rVV10 predicts that WMoS$_{2}$Te$_{2}$ (space group P$\bar{6}$m2) has a Voigt–Reuss–Hill shear modulus of 29.90 GPa, a Young's modulus (Voigt–Reuss–Hill average) of 74.72 GPa, an elastic modulus C$_{11}$ of 153.7 GPa, an elastic modulus C$_{12}$ of 50.43 GPa, an elastic modulus C$_{13}$ of 13.66 GPa and an elastic modulus C$_{33}$ of 54.99 GPa. MACE-MPA-0 (machine-learned potential) gives Ni$_{8}$CN (space group P4/mmm) a Voigt–Reuss–Hill shear modulus of 80.97 GPa, a Young's modulus (Voigt–Reuss–Hill average) of 216.1 GPa, an elastic modulus C$_{11}$ of 371.3 GPa, an elastic modulus C$_{12}$ of 141.8 GPa, an elastic modulus C$_{13}$ of 139.6 GPa and an elastic modulus C$_{33}$ of 373.0 GPa. GGA-PBE predicts that Zr$_{2}$Co$_{2}$PSb (space group R3m) has a Voigt–Reuss–Hill shear modulus of 75.64 GPa, a Young's modulus (Voigt–Reuss–Hill average) of 193.8 GPa, an elastic modulus C$_{11}$ of 245.3 GPa, an elastic modulus C$_{12}$ of 97.36 GPa and an elastic modulus C$_{13}$ of 98.56 GPa. GGA-PBEsol gives ordered Sn$_{0.25}$Si$_{0.75}$ (space group Fmm2) a Voigt–Reuss–Hill shear modulus of 34.83 GPa and a Young's modulus (Voigt–Reuss–Hill average) of 88.79 GPa.